r2SCAN on HSE06 geometries run on 4H-SiC, boron-on-silicon substitution neighboring a beryllium-on-silicon substitution, 4H polytype, charge 0, spin 1/2, on the hexagonal site of Si and the hexagonal site of Si, about C1 symmetry, nucleus: Si with 4 C at 1.87 to 1.90 Å, 1.87 Å from the atom with the most spin (remark: the cell is far too small for this state) finished: N↑ − N↓ in the atom's Voronoi cell = 0.001 electrons